According to PBEsol, Hf substituting for Nb in Li2TaNbO6 [R3] (1 in 4) has a length of lattice vector a of 5.151 Å, a length of lattice vector c of 13.86 Å, an average of the 6 shortest interatomic distances from the doping site of 2.059 Å and an atomic volume change ΔΩ/Ω0 of 1.041 %.
At the r2SCAN level, a Mg-on-Na substitution in NaAlSi [P4/nmm, #129] (25% Mg substitution) shows a length of lattice vector a of 4.119 Å, a length of lattice vector c of 6.995 Å, an average of the 13 shortest interatomic distances from the doping site of 3.248 Å and an atomic volume change ΔΩ/Ω0 of -3.796 %.
According to r2SCAN+rVV10, a sheet of GeSb2Se2Te2 [R3m] (1 layer) has a cleavage energy of 0.3 J/m^2.
At the PBE0@PBE level, a (110)-oriented Ge2N2O surface [Cmc2_1, #36] (14.8 Å thick film) shows a theoretical band gap Eg of 4.3 eV.
According to MACE-MPA-0 (machine-learned potential), ordered Sn0.5Si0.5O2 [C2, #5] has a G_VRH of 19.37 GPa, an E_VRH of 48.97 GPa and a highest zone-center phonon frequency of the computed cell of 1106 cm^-1.
At the PBEsol level, ordered Ta0.25Nb0.75 [Fm-3m, #225] shows a crystallographic density Dx of 10.89 g/cm³, a mean NN distance of 2.834 Å, a length of lattice vector a of 6.546 Å, a Ta–neighbour distance averaged over the 8 closest atoms of 2.834 Å and a Nb–neighbour distance averaged over the 8 closest atoms of 2.834 Å.
According to LDA, an As-on-Se substitution (site 1 of 5) in Hf3SSe5 [P3m1, #156] (sublattice concentration 1/20) has a theoretical occupied-unoccupied gap of 0.000 eV.
At the PBEsol+U level, CaCrF4 [I4/mcm, #140] shows a highest spin magnetic moment among all atomic sites of 3.096 μB.
According to PBE, an ultrathin sheet of HfZrSnS6 (remark: doubtful: the cell and its end members may not have kept one structure) has a mixing enthalpy ΔH_mix with respect to Hf2ZrS6 and ZrSn2S6 in the same 2D structure of 20.88 meV/atom.
At the MS2 level, ScAlCl6 [R-3] (remark: doubtful: it includes the strain energy of another functional's geometry) shows a heat of formation of -1.9 eV per atom.
At the r2SCAN+D3(BJ) level, a Zr-on-Lu substitution in LuInTa2O8 [P2, #3] (sublattice concentration 1/4) shows a theoretical max. energy gap near EF of 4.102 eV and a theoretical occupied-unoccupied gap of 0.000 eV.
At the PBEsol level, Sc3InAlN5 [Cm, #8] shows a length of lattice vector a of 9.892 Å, a length of lattice vector b of 4.461 Å, a length of lattice vector c of 6.959 Å, a crystallographic density Dx of 5.274 g/cm³, a mean NN distance of 2.131 Å and an angle β between the conventional lattice vectors a and c of 134.7 °.